Calculated properties

intermetallic Hf3Co2Rh (space group P4/mmm, tetragonal) / DFT (r2SCAN) / reflectance at 450 nm: 43 % / reflectance at 550 nm: 42 % / reflectance at 633 nm: 42 % / reflectance at 650 nm: 42 %